GaVO4 (P-1), (-111) surface by G0W0@r2SCAN, with the vacuum from r2SCAN => G0W0 ionization potential 8.63 eV, G0W0 electron affinity 5.27 eV